PBEsol on rescaled r2SCAN geometries predicts that the Zn-N pair (Zn on Cu's site and interstitial N) in cubic Cu (Fm-3m, #225) (supercell with 108 lattice sites) (remark: not checked against measurements) has a binding energy (of the most stable configuration found, positive if they attract) of 0.009 eV.
r2SCAN+rVV10 gives lone Pd atom on a substrate-free h-BN monolayer having a single vacancy at an B site (remark: this method missed its lab check) a binding energy (at its deepest site, against the free atom, positive if bound) of 5.91 eV, an energy relative to the free atom (at the transition state for passing through) of -4.34 eV, an energy relative to bulk Pd (at its deepest site) of -1.47 eV, an energy relative to bulk Pd (at the transition state for passing through) of 0.10 eV, an energy relative to an adatom on the pristine sheet (at its deepest site) of -4.61 eV and an energy relative to an adatom on the pristine sheet (at the transition state for passing through) of -3.05 eV.
r²SCAN gives the Cu-H pair (Cu on Al's site and interstitial H) in cubic Al (Fm-3m, #225) (108-site cell, d_pair = 4.40 Å, 1 host neighbor in common, CN(H–Al) = 4) (remark: not checked against measurements) a binding energy (positive if they attract) of 0.016 eV.
r2SCAN+rVV10 predicts that one Pb atom on free-standing monolayer 1H-WSe2 with two Se vacancies, one in each face and as close as they can be (remark: this method missed its lab check) has a binding energy (at its deepest site, against the free atom, positive if bound) of 2.70 eV, an energy relative to the free atom (at the transition state for passing through) of 0.87 eV, an energy relative to bulk Pb (at its deepest site) of 0.40 eV, an energy relative to bulk Pb (at the transition state for passing through) of 3.97 eV, an energy relative to an adatom on the pristine sheet (at its deepest site) of -1.78 eV and an energy relative to an adatom on the pristine sheet (at the transition state for passing through) of 1.79 eV.
RPBE on r2SCAN+rVV10 geometries predicts that one Ir atom on free-standing monolayer InSe with one Se vacancy in the upper face (remark: the same calculation in r2SCAN+rVV10 missed its lab check) has a binding energy (at its deepest site, against the free atom, positive if bound) of 6.22 eV and an energy relative to the free atom (at the transition state for passing through) of -2.96 eV.
r2SCAN+rVV10 gives 1T-PtSe₂ monolayer, free-standing, with adjacent upper-face and lower-face Se vacancies at minimum separation and one Mn atom (remark: this method missed its lab check; a lower state that displaces an atom of the sheet isn't counted) a binding energy (at its deepest site, against the free atom, positive if bound) of 4.34 eV, an energy relative to bulk Mn (at its deepest site) of -0.89 eV and an energy relative to an adatom on the pristine sheet (at its deepest site) of -2.28 eV.
rev-vdW-DF2 on r2SCAN+rVV10 geometries predicts that single Mg atom on freestanding pristine monolayer 1H-MoSe₂ (remark: the same calculation in r2SCAN+rVV10 missed its lab check) has a binding energy (at its deepest site, against the free atom, positive if bound) of 0.35 eV.
rev-vdW-DF2 on r2SCAN+rVV10 geometries gives single Ni atom on suspended h-BN monolayer with a tetravacancy centred on one N whose 6 edge atoms are each terminated by one H (remark: the same calculation in r2SCAN+rVV10 missed its lab check; a lower state that displaces an atom of the sheet isn't counted) a binding energy (at its deepest site, against the free atom, positive if bound) of 0.78 eV and an energy relative to an adatom on the pristine sheet (at its deepest site) of 0.33 eV.